Computed values

Q: What does PBEsol give for chromium(II) phosphide (Cr₃P₂) (P4/mbm, no. 127)?
A: The enthalpy of formation is -0.3 eV atom⁻¹.

Q: What does rev-vdW-DF2 give for SrMg₂Cu₂ (I4/mmm, no. 139) (remark: doubtful: it includes the strain energy of another functional's geometry)?
A: The enthalpy of formation is -0.1 eV atom⁻¹.

Task: estimate the SCAN result for Nb₃B₄ (Immm, no. 71) (remark: doubtful: it includes the strain energy of another functional's geometry).
Answer: enthalpy of formation -0.8 eV atom⁻¹

Task: estimate the r2SCAN result for SnZn4Se5 (I-4m2).
Answer: enthalpy of formation -0.7 eV atom⁻¹

Task: estimate the PBEsol result for Mn3Co4Si (I4/mmm).
Answer: enthalpy of formation -0.2 eV atom⁻¹

Task: estimate the PET-MAD-S 1.6 (machine-learned potential) result for MgSn₃C₄N₈ (R3̄m, no. 166).
Answer: enthalpy of formation 0.0 eV atom⁻¹

Q: What does MACE-MPA-0 (machine-learned potential) give for TiFeBC (P4/nmm) (remark: not the ground state)?
A: The enthalpy of formation is -0.4 eV atom⁻¹.

Task: estimate the HSE06 result for SbSO (I4/mmm, no. 139) (remark: doubtful: it includes the strain energy of another functional's geometry).
Answer: enthalpy of formation -0.6 eV atom⁻¹

Task: estimate the HSE06 result for Nb₃Cr (Immm, no. 71).
Answer: enthalpy of formation 0.3 eV atom⁻¹

Task: estimate the r2SCAN result for ordered Cd₀.₂Hg₀.₆Mg₀.₂Se (Imm2, no. 44).
Answer: enthalpy of formation -0.6 eV atom⁻¹

Task: estimate the r2SCAN result for Sn2GePb (I-42d).
Answer: enthalpy of formation 0.1 eV atom⁻¹

Task: estimate the rev-vdW-DF2 result for RbZrBr₃ (P6₃/mmc, no. 194) (remark: doubtful: it includes the strain energy of another functional's geometry).
Answer: enthalpy of formation -1.6 eV atom⁻¹